Formula  System  Method  Remark  Cl z-coordinate relative to the top atoms of the clean slab (positive towards vacuum) [Å]  Deviation of the chlorine atom from the regular lattice position [Å]  Closest chlorine–silicon contact distance [Å]  Closest chlorine–molybdenum contact distance [Å]  Bader effective charge of Cl [e]  max. host atom displacement [Å]
Cl in place of one Mo atom 2.3 Å below the Mo/Si-terminated tetragonal MoSi2(110) surface  Cl relaxes off the site  rev-vdW-DF2  a host atom moved far off its site; metastable, as a structure with a displaced host atom lies over 1 eV lower  -2.21  1.08  2.37  2.47  -0.73  1.35